crystal	symmetry	case	functional	remark	result
HfW$_3$Mo$_4$N$_8$	Pm, #6	point defect Se$_{N}$ (site 2 of 8), 1 in 16	HSE12	-	density of states within about 0.4 eV of the Fermi energy 0.200 states/eV per atom
Bi$_2$Pd	Pa-3, #205	neutral point defect Pd$_{Bi}$, 24-atom cell	MS2	-	density of states within about 0.4 eV of the Fermi energy 0.503 states/eV per atom
Y$_3$Ir$_7$B$_2$	C2/m, #12	neutral point defect V$_{Ir}$ (6-fold site), 36-atom cell	HSE06	-	density of states within about 0.4 eV of the Fermi energy 0.546 states/eV per atom
Fe$_4$Co$_4$Ni$_5$	I4/m, #87	-	r²SCAN	-	density of states within about 0.4 eV of the Fermi energy 0.650 states/eV per atom; spin polarization ratio near the Fermi energy -59.72 %; largest local magnetic moment (spin contribution) 3.060 μ_B
HfTi$_3$C$_2$	P-3m1, #164	neutral point defect V$_{C}$ (next to 6 Ti), 36-atom cell	HSE12s	-	density of states within about 0.4 eV of the Fermi energy 0.581 states/eV per atom
Ca$_8$Sb$_5$Te	I-4, #82	point defect Pb$_{Sb}$ (site 1 of 2), 1 in 10	PBEsol	doubtful: the average over energy may be far from the value at the Fermi level itself, and can even change the other way	density of states within about 0.4 eV of the Fermi energy 0.355 states/eV per atom
Hf$_2$RhAl$_3$	R-3m, #166	point defect Fe$_{Rh}$, 1 in 4	PBEsol	-	density of states within about 0.4 eV of the Fermi energy 0.792 states/eV per atom; spin polarization ratio near the Fermi energy -1.69 %; total spin moment per cell 0.573 μ_B; largest local magnetic moment (spin contribution) 0.942 μ_B
LaYAuSi$_3$	Fmmm, #69	point defect Cd$_{Au}$, 1 in 4	vdW-DF-C09	-	density of states within about 0.4 eV of the Fermi energy 0.353 states/eV per atom
Y$_2$AuAg$_3$	P4mm, #99	point defect Sr$_{Y}$ (next to 6 Ag and 4 Au), 1 in 8	HISS	-	density of states within about 0.4 eV of the Fermi energy 0.298 states/eV per atom
PdZn$_8$	I4/mmm, #139	-	HSE06	-	density of states within about 0.4 eV of the Fermi energy 0.207 states/eV per atom
U2Fe2Sn	P4/mbm	In substituting for Sn, 16.7% In	LDA+SOC	doubtful: the average over energy may be far from the value at the Fermi level itself, and can even change the other way	density of states within about 0.4 eV of the Fermi energy 1.584 states/eV per atom
La$_3$PSe$_2$	C2/m, #12	neutral point defect V$_{Se}$ (site 2 of 3), 36-atom cell	PBEsol	-	density of states within about 0.4 eV of the Fermi energy 0.519 states/eV per atom